Hg3Mg2S4Se [R3m]
functional: SevenNet-0 (machine-learned potential)
B0: 47 GPa

HfO4Zn2 [Fd-3m]
functional: LDA
conduction-band effective mass: 0.33 m_e